DFT results

DFT-HSE06 run on adatom of H on free-standing monolayer MoS2 (2H) under 2% biaxial tension (remark: such sites, shapes and spins missed their lab check) finished: H height above the top atomic layer in charge state 0 = 1.12 Å, q_Bader(H), charge state 0 = 0.03 e, M_tot (spin only, q = -1) = 0.0 μB, nearest-neighbor distance of the H atom (to S) in the -1 charge state = 1.39 Å, H height above the top atomic layer in charge state -1 = 1.09 Å, q_Bader(H), charge state -1 = -0.04 e